Simulation summary

revPBE gives aluminium diboride (No. 191) an average DOS within approximately ±0.4 eV of the Fermi level of 0.122 states/eV per atom.
revPBE predicts that V2MoB6 (R-3m) has an average DOS within approximately ±0.4 eV of the Fermi level of 0.437 states/eV per atom.